Q: What does r²SCAN+rVV10 give for TiSn2O4 (Pbam)?
A: The density ρ is 5.49 g/cm³ and the cohesive energy E<sub>c</sub> is 5.58 eV atom⁻¹.

Q: What does r²SCAN give for Ca<sub>3</sub>YO<sub>4</sub> (#12)?
A: The polarization contrast in reflectance at 633 nm is 32 points, the imaginary part of the interband dielectric function averaged over 800–2500 nm is 1.4, the volume-normalized absorption cross-section of a small spherical particle in water, averaged over λ = 700–1350 nm is 52.1 μm² per μm³ and the volume-normalized absorption cross-section of a small spherical particle in water, averaged over λ = 400–700 nm is 9.6 μm² per μm³.

Q: What does r²SCAN+U give for KLiV2Si4O12 (C2/m)?
A: The theoretical energy gap is 1.5 eV.

Q: What does r²SCAN+rVV10 give for Cs<sub>6</sub>AuCd (#38)?
A: The atomic volume is 77 Å^3/atom.

Q: What does r²SCAN+U give for the (100) facet of Ca<sub>2</sub>WO<sub>5</sub> (#4)?
A: The surface energy γ is 0.8 J/m2.

Q: What does r²SCAN+rVV10 give for Ba<sub>4</sub>Bi<sub>2</sub>S (#55)?
A: The atomic volume is 44 Å^3/atom.

Task: estimate the r²SCAN+U result for Ni(NO<sub>3</sub>)<sub>2</sub> (#205) (temperature: 300).
Answer: relative weight of four-phonon processes in the scattering of heat-conducting phonons at 300 K (r2SCAN+U Boltzmann transport) 39.9 % and thermal-conductivity-weighted median phonon mean free path Λ<sub>50</sub> at 300 K (Boltzmann transport, r2SCAN with Hubbard U) 9.3 nm

Task: estimate the a photodiode's simulation (drift-diffusion, with HSE06's gap and AMSET on r²SCAN's bands) result for MgSnAsP (#24) (wavelength: 470, thickness: 500, diameter: 20, bias: 1.2, gap: HSE06, bands: semilocal).
Answer: QE at 470 nm 100 % and saturation photocurrent density 8867.1 A/cm²